Computed values

According to r2SCAN, Zn substituting for Cd (next to 4 Se) in Cd3Se2Te in P63mc (1 in 18) has an a-axis lattice constant of 4.419 Å, a c-axis lattice parameter of 21.68 Å, an average nearest-neighbor distance at the 4-coordinate dopant site of 2.509 Å and a relative change in mean atomic volume of -1.317 %. According to r2SCAN, a (110)-oriented zinc-blende InSb surface (thickness t = 4.6 Å) has an E_vac − E_VBM of 5.01 eV. As measured, it has an ionisation energy of 4.77 eV (single crystal, (110) face, 300 K, p-type, 5e14 cm-3, photoelectric emission).